First-principles data

tetragonal AuGaS2 [P4_2/m, No. 84] by HSE => bulk modulus B 9 GPa
monoclinic Tl2H4AsPO8 [C2, No. 5] by MACE-MPA-0 (machine-learned potential) => bulk modulus B 19 GPa
ZrSPo [Pnma] by rVV10 => bulk modulus B 29 GPa
tetragonal ScPt5Ga2 [I4/mmm, No. 139] by PET-OMAD-S (machine-learned potential) => bulk modulus B 194 GPa
tetragonal Nb2Ir2GaBi [I-42d, No. 122], using the Nb2Co2GaBi cell parameters by r²SCAN => bulk modulus B 325 GPa
orthorhombic MnFe6Co [Pmm2, No. 25] by MEAM (force field) => bulk modulus B 179 GPa
FeRh2In [P4/mmm] by PET-OMat-S (machine-learned potential) => bulk modulus B 170 GPa
cubic CaIn [Pm-3m, No. 221] by HSE => bulk modulus B 35 GPa
monoclinic Pd8AgAu [P2/m, No. 10] by PET-OMat-S (machine-learned potential) => bulk modulus B 149 GPa
rock-salt YSe [Fm-3m] by GGA-PBEsol => bulk modulus B 88 GPa; vs expt.: bulk modulus = 82 GPa
rhombohedral Na2Cu2CaBi2 [R-3m, No. 166] by r²SCAN => bulk modulus B 36 GPa
Ba3Mg2Cu2Sb4 [P-3m1] by GGA-PBEsol => bulk modulus B 45 GPa